First-principles data

According to r2SCAN+rVV10, the reaction O-Cu(hfac)* + HCOOH → O-Cu(O2CH)* + Hhfac (co-reactant's ligand exchange; following O-H* + Cu(hfac)2 → O-Cu(hfac)* + Hhfac; the grafted Cu is bonded to one O of the surface) on α-cristobalite SiO2(101) with 4.9 single Si-OH groups per nm² (A = 1.63 nm² per surface cell) (remark: this method missed its lab check on barriers; a higher saddle may lie on the way; the saddle may be that of another motion) has an activation energy with respect to the adsorbed reactant of 1.17 eV, an energy of the transition state above the separated reactants of -0.12 eV, a reverse reaction barrier relative to the adsorbed product state of 0.12 eV and an energetic span of the reaction path, desorption included (largest rise from any state to a later one) of 2.19 eV.